First-principles data

| Compound | System | Functional | Remark | Result |
|---|---|---|---|---|
| gaseous TiCl3 | name: titanium trichloride | ωB97M-V//ωB97X-D3(BJ) | not checked against measurements | adiabatic ionization energy (AIE) 9.18 eV; VEA 1.68 eV; EA (adiabatic) 2.18 eV; vertical detachment energy (VDE) of the anion 2.64 eV |
| dissociation of Al(N(CH3)2)Cl* into Al(N(CH3)2)* and Cl* on Al/Sc-terminated Al3Sc(111) | - | optB88-vdW//rev-vdW-DF2 | the same calculation in rev-vdW-DF2 missed its lab check | forward barrier Ea,fwd, referenced to the adsorbed reactant 0.48 eV |
| low-density amorphous InGaZnO4 (5.53 g/cm³) | Ga atom (bonded to 4 O; 3.93 Å from the defect) at an O vacancy (charge +2; the missing O was bonded to 2 In, 1 Ga and 1 Zn; nearest metals Ga at 2.2 Å, In at 2.3 Å, In at 2.6 Å, Zn at 3.7 Å and Zn at 3.7 Å) | LAK on r²SCAN geometries | such values missed their lab check; a learned potential made the glass; includes a lasting rearrangement of the glass | gallium-71 quadrupolar coupling C_Q 22.9 MHz |
| bilayer-stepped 4H-SiC(000-1), otherwise H-saturated | reaction Si2H6(g) → SiH3* + SiH3* (dissociative adsorption; SiH3 goes to the C atom and SiH3 to the Si atom) at an atom of a step's edge and a top atom bonded to it (bare Si and bare C), 2.62 nm² supercell | HSE06-D3(BJ)//r²SCAN+rVV10 | not checked against measurements; other bonds change too; the product isn't quite the equation's | ΔE_rxn from the separated reactants to the product -1.86 eV |